Calculations on D023-VAl3 (space group I4/mmm) with r²SCAN yield a V 3d partial density of states at the Fermi level per eV per V atom of 1.33 and an Al 3p partial density of states at the Fermi level per eV per Al atom of 0.13.